First-principles data

With rev-vdW-DF2, we obtain for atomic N adsorbed on Ru(0001) precovered with 1.3 dmbd per nm² (1.59 nm² cell, dmbd: 2,3-dimethylbutadiene) a shortest N–Ru bond length between adsorbate and surface of 1.92 Å.